Calculated properties

bare Cu(100) substrate, ordered monolayer of the phosphonic acid C4H11O3P (R-PO(OH)2 → RPO3H* + ½ H2, R = butyl), molecules packed at 3.94 per nm², 1 to a cell | rev-vdW-DF2 (remark: this kind of calculation missed its lab check; such tilts were far too large) | polar angle of the tail axis measured from the substrate normal: 48 deg
interstitial O in a-InGaZnO4 cooled at a rate of 270 K ps⁻¹, at a site where it rests at charge 0 as a peroxide ion, with O bonded to Zn at 1.91 Å, Ga at 2.05 Å, and O bonded to Ga at 1.98 Å, Zn at 1.99 Å | hybrid DFT (HSE06) (remark: a learned potential made the glass; not checked against measurements, and a related check on crystals missed; the RPA puts such levels lower in energy; one site in one model) | Ec − ε(0/-2): 1.10 eV
amorphous MoO3 with 4.1 OH per nm² (a model of molybdenum's native oxide), carrying the product of O-H* + MoO2Cl2 → O-MoO2Cl* + HCl, H2 adsorbed, 1.46 nm² periodic slab model | rev-vdW-DF2//r2SCAN+rVV10 (remark: not checked against measurements; one patch of a glass that a learned potential made; the precursor's own reaction is doubtful) | adsorption energy for molecular (undissociated) adsorption, negative if favourable: -0.05 eV
B4 zinc(II) oxide, complex of an O monovacancy and an O monovacancy, charge +1, spin 1/2, about C1 symmetry, nucleus: Zn with 3 O at 1.93 Å, 3.3 Å from the atom with the most spin | PBEsol on HSE06 geometries (remark: this charge is never the stable one; the isotropic part lacks core polarization) | ⁶⁷Zn Fermi contact parameter a: 64.1 MHz | b(⁶⁷Zn) (hyperfine convention A∥ = a + 2b): 4.92 MHz
HfO2:Sc (Pca2₁, 12.5% cation-site substitution, 3.12% of O sites vacant for charge balance), (001) thin film under -2% biaxial strain, one quasirandom Hf28Sc4O62 supercell | DFT (LDA) (remark: not checked against measurements) | direction-averaged clamped-strain static permittivity: 20.4 | ε⊥ (static, normal to the film plane, fixed strain): 22.6 | tr(ε∞)/3: 5.11 | ε11^S (static, a = long axis): 18.1 | clamped static relative permittivity along b: 20.5 | low-frequency dielectric constant along [001], the polar axis, at constant strain: 22.6
a-In–Ga–Zn–O with cation ratio In:Ga:Zn = 10:1:1, O atom (bonded to 2 In and 1 Ga; 3.13 Å from the defect) at an O vacancy holding one H (charge +1; as H on metal; the missing O was bonded to 3 In; nearest metals In at 1.8 Å, In at 2.2 Å, In at 2.3 Å, In at 3.2 Å and In at 3.6 Å) | DFT (r2SCAN) (remark: not checked against measurements; a learned potential made the glass; without the cell's charged background, about 0.2 eV higher per unit of positive charge; with the core hole its sign may differ) | initial-state O 1s core-level binding energy shift relative to the O average in the defect-free film: 0.87 eV | initial-state chemical shift of the O 1s XPS binding energy from the same atom's defect-free value: 0.02 eV
wurtzite AlN (space group P63mc), P on Al's site, charge +1, spin 1/2, about Cs symmetry, nucleus: Al with 4 N at 1.87 to 1.98 Å, 2.86 Å from the atom with the most spin, mean of 2 alike | hybrid DFT (HSE06) (remark: this charge is never the stable one) | ²⁷Al nuclear quadrupole coupling constant (NQCC): 4.98 MHz | EFG asymmetry parameter η: 0.60 | Voronoi atomic spin population ρ: 0.049 electrons | local s-channel spin population (PAW-sphere projection): -0.001 electrons | PAW-sphere p spin population of the atom: 0.003 electrons | Nd↑ − Nd↓ in the atom's PAW sphere: 0.006 electrons
bare Si(100), with buckled dimers (p(2×2)), Hf atom (in Cl3Hf; bonded to 3 Cl, and to 2 Si of the surface) of the adsorbed product of the step HfCl4 → HfCl3* + Cl*, coverage 0.85 per nm² | r2SCAN on r2SCAN+rVV10 geometries (remark: the product may have lower forms) | ground-state q_Bader(Hf): 2.11 e
gas-phase dissociative ionization e⁻ + MeNO2 → NO2 + CH3⁺ + 2 e⁻, parent molecule: nitromethane | ωB97M-V//ωB97X-D3(BJ) | 0 K thermochemical threshold energy: 12.31 eV
reaction Pt(MeCp)(CH3)* → Pt(CH3)* + (MeCp)* on Pt(111) | r2SCAN+rVV10//rev-vdW-DF2 (remark: the same calculation in rev-vdW-DF2 missed its lab check) | reaction barrier measured from the adsorbed reactant: 0.51 eV
reaction of [VO(O2)(OH)(H2O)3] with H2O2 in water to give [VO(HO2)(O2)(H2O)] and 3 H2O, ligand, in any protonation state: peroxide | ωB97M-V/C-PCM//B3LYP-D4 with no outer waters (remark: not checked against measurements, and ωB97M-V/SMD's mean absolute error on binding constants is 8.1 log units) | base-10 logarithm of the equilibrium constant at 25 °C: 6.8
reaction 9 Mo(s) + SiH(CH3)3(g) → Mo3Si(s) + 3 Mo2C(s) + 5 H2(g) | r2SCAN+rVV10//rev-vdW-DF2 (remark: not checked against measurements) | electronic reaction energy ΔEr: -0.13 eV | ΔG_rxn (200 °C, each gas at 1 bar): -3.01 eV | ΔG_rxn (300 °C, each gas at 1 bar): -3.42 eV | ΔG_rxn (400 °C, each gas at 1 bar): -3.84 eV